Q: What does HSE give for O on Sb's site in AlSb (F-43m) (remark: further charges may be stable)?
A: The (+1/-1) transition level above the valence band is 0.81 eV and the (+1/-1) transition level below the conduction band is 0.96 eV.

Task: estimate the r²SCAN result for the (001) surface of SrAu2Ga2 (P4/nmm) (ending in half a plane of Sr over Ga).
Answer: WF 2.1 eV

Q: What does r²SCAN give for a (010) slab of natrolite (Na₂Al₂Si₃O₁₀·2H₂O) (outermost layer H, subsurface AlO)?
A: The outward relaxation of surface H atoms relative to the slab center is -0.23 Å.

Q: What does HSE give for the complex formed by a B-on-N antisite defect and a N-on-B antisite defect in h-BN (remark: B_N(+1) may not be converged; N_B(+2) may not be converged)?
A: The binding energy of the complex (isolated defects minus complex) for Fermi level at the valence band maximum is 4.52 eV.

Task: estimate the r²SCAN+rVV10 result for a (101̄1) slab of rhombohedral SrBi₂SnS₆ (R3) (outermost layer half a layer of S, subsurface Bi, S and S).
Answer: WF 5.6 eV

Task: estimate the r²SCAN result for a (010) slab of orthorhombic Sc₄BS₃ (Cmmm) (outermost layer Sc, subsurface 2 S and, on the other side, outermost layer Sc₂BS, subsurface Sc).
Answer: average surface energy of the two slab faces 0.91 J/m² and average tensile surface stress (τ11 + τ22)/2 1.7 N/m

Q: What does r²SCAN give for the (001) surface of La2Y3Si4 (P21/c) (ending in half a plane of Y over La)?
A: The directionally averaged tensile surface stress is 0.5 N/m.

Q: What does r²SCAN give for M-type GdTaO₄?
A: The formation energy from the elements is -3.5 eV/atom.

Q: What does PBE0 give for N on O's site next to interstitial F in monoclinic HfO2 (P21/c) (remark: N_O–F_i(0) can rearrange into a lower defect; N_O–F_i can rearrange into a lower defect; F_i can rearrange into a lower defect)?
A: The binding energy of the complex (isolated defects minus complex) for N_O⁺¹ + Fᵢ⁻¹ ⇌ (N_O–Fᵢ)⁰ is 1.49 eV.

Task: estimate the HSE result for La vacancy in SrLaSbTe (R3m) (remark: further charges may be stable).
Answer: (+3/+2) triple donor level above the valence band 0.14 eV, (+3/+2) triple donor level below the conduction band 0.77 eV, (+2/+1) double donor level above the valence band 0.23 eV, (+2/+1) double donor level below the conduction band 0.68 eV, (+1/-3) transition level above the valence band 0.68 eV and (+1/-3) transition level below the conduction band 0.23 eV

Task: estimate the r²SCAN result for a neutral vacant S site in tetragonal Hg₂CdZnS₄ (I4̄2m) (sulfur chemical potential at its upper limit).
Answer: ΔEf 1.8 eV

Q: What does r²SCAN give for tetragonal Sr₃Sc₂O₆ (I4/mmm)?
A: The formation energy relative to the convex hull is 35 meV per atom, the cohesive energy Ec is 6.14 eV/atom and the mass density is 4.51 g/cc.

Q: What does r²SCAN give for a (0001) slab of rhombohedral Bi₂(SO₄)₃ (R3̄) (outermost layer BiO₃, subsurface S₃O₃)?
A: The directionally averaged tensile surface stress is 0.2 N/m.

Q: What does r²SCAN with HSE06 band edges give for Si on the B site in monoclinic K₄B₁₀O₁₅(OH)₄ (C2/c) (8f position, fractional coordinates 0.04, 0.34, 0.83, synthesis conditions most favouring the defect) (remark: further charges may be stable)?
A: The formation energy ΔEf with the Fermi level at the center of the bandgap is 1.64 eV.

Task: estimate the r²SCAN+rVV10 result for a (001) slab of orthorhombic GeTe (Pnma) (outermost layer Ge, subsurface 2 Te).
Answer: outward relaxation of surface Ge atoms relative to the slab center -0.56 Å

Q: What does r²SCAN give for the (001) surface of SmCoIn5 (P4/mmm) (ending in SmIn over 2 In)?
A: The WF is 3.4 eV.

Task: estimate the r²SCAN result for a self-trapped electron in pyrochlore La2Hf2O7 (Fd-3m) (remark: the carrier may be free).
Answer: trapping energy 0.65 eV, level depth from the CBM (E_CBM − E) 2.10 eV, strain energy of the distorted lattice 1.45 eV and hopping activation energy Ea 0.35 eV

Task: estimate the HSE result for Cr migration by the interstitial mechanism in InP (zinc-blende, charge +1, unpaired electrons: 5).
Answer: migration energy for three-dimensional diffusion 0.74 eV

Q: What does r²SCAN give for a (011̄2) slab of rhombohedral TmMo₆Se₈ (R3̄) (outermost layer Se, subsurface Se and Mo)?
A: The WF is 5.1 eV.

Task: estimate the r²SCAN result for the (011) surface of Zn2NiO4 (Imma) (ending in half a plane of Ni over Zn).
Answer: surface energy γ 1.7 J/m²

Q: What does r²SCAN+rVV10 with HSE06 band edges give for an As-on-Ga antisite defect in CuAu-I ordered InGaAs₂?
A: The emission FWHM at 300 K for hole capture in charge state 0 is 0.19 eV.

Q: What does r²SCAN+rVV10 give for a (110) slab of monoclinic Ba₃Se₄I₂ (C2/c) (outermost layer I, subsurface Se)?
A: The directionally averaged tensile surface stress is 0.3 N/m.

Task: estimate the r²SCAN+rVV10 with HSE06 band edges result for In on the Zn site in tetragonal ZnBr₂ (I4₁/acd).
Answer: unpaired-electron count n_unp at a net charge of +1 0.00, unpaired-electron count n_unp at a net charge of 0 1 and unpaired-electron count n_unp at a net charge of -1 0.00

Q: What does r²SCAN give for a (110) slab of monoclinic Y₂Si₉B₃₆C (Cm) (outermost layer SiB₂, subsurface 2 B and, on the other side, outermost layer B, subsurface Y)?
A: The average surface energy of the two slab faces is 2.50 J/m² and the average tensile surface stress (τ11 + τ22)/2 is 0.5 N/m.